DFT results

compound & case & method & remark & result \\
\hline
Re_6 on fully CH$_{3}$-terminated Si(111) (one CH$_{3}$ on each top Si atom) & most stable 3D or vertical isomer & r2SCAN+rVV10 & - & minimum Re–Re distance within the cluster 2.41 Å; shortest distance to a surface H atom 2.11 Å; net atomic charge summed over the cluster, Bader method 0.22 e; Σm_Hirshfeld over the cluster atoms (spin only) 1.8 μB; cluster–substrate binding energy excluding the relaxation of the detached cluster (positive = bound) 1.88 eV \\
a 6-atom Re cluster on Ag(111) & lowest heaped or upright form & r2SCAN+rVV10 & - & minimum Re–Re distance within the cluster 2.39 Å; shortest distance to a surface Ag atom 2.68 Å; net atomic charge summed over the cluster, Bader method 0.55 e; Σm_Hirshfeld over the cluster atoms (spin only) 0.6 μB; cluster–substrate binding energy excluding the relaxation of the detached cluster (positive = bound) 7.46 eV \\
adsorbed Re cluster of size n = 5 on Ti(0001) & most stable 3D or vertical isomer & PBEsol & the program warned about an electronic state; the slab's magnetism may be an artefact & minimum Re–Re distance within the cluster 2.37 Å; shortest distance to a surface Ti atom 2.36 Å; Σm_Hirshfeld over the cluster atoms (spin only) 0.0 μB; cluster–substrate binding energy excluding the relaxation of the detached cluster (positive = bound) 21.04 eV \\